Simulation summary

[DFT-r2SCAN] (112̄0)-oriented titanium monoselenide surface [P6̄m2], 6.7 Å thin film (remark: doubtful: the gap is so narrow that the bands may be crossed or inverted): calculated smallest direct gap = 0.089 eV
[DFT-HSE06] (101̄0)-oriented Ca₂Pd surface [P6̄2m], 6.8 Å thin film (remark: doubtful: the gap is so narrow that the bands may be crossed or inverted): calculated smallest direct gap = 0.144 eV
[DFT-HSE06] Ge₂Si [Cmc2₁]: calculated smallest direct gap = 0.906 eV
[DFT-HSE06] (010)-oriented rubidium hydrosulfide surface [P2₁/m], 10.1 Å thin film: calculated smallest direct gap = 3.921 eV
[HISS] (010)-oriented In₅AsSb₄ surface [Imm2], 11.4 Å thin film: calculated smallest direct gap = 1.255 eV
[vdW-DF] InSb₃S₂Te₄ [P1]: calculated smallest direct gap = 0.647 eV
[r2SCAN+D3(BJ)] Sn3S4Se2 [C2/m], sheet, 2 layers: calculated smallest direct gap = 1.248 eV
[HSE06+D3(BJ)] ZnBi₂F₁₂ [P1̄], freestanding sheet, 1 monolayer: calculated smallest direct gap = 4.581 eV